When hexagonal CuY3SiSe7 in P63, No. 173 is calculated with HSE06, the calculated least direct gap is 2.62 eV, the density is 5.49 g/cm³ and the energy above competing phases is 2 meV/atom. When it is measured, the density is 5.565 g/cm³ (hexagonal, calculated from X-ray cell).